First-principles data

When an O vacancy with added 2 H near the interface of SiO2 on Si0.75Ge0.25(110) strained to Si (0.3 Å into the amorphous SiO2 from interface 1) is calculated with DFT-r2SCAN (remark: one site in one model; one charge is only metastable; the passivant doesn't stay bonded at the defect; the same calculation in HSE06 missed its lab check), the E$_t$ − E$_v$ (+2/0), Si$_{0.75}$Ge$_{0.25}$ is -1.53 eV and the E$_t$ − E$_v$ (+1/0), Si$_{0.75}$Ge$_{0.25}$ is -3.26 eV.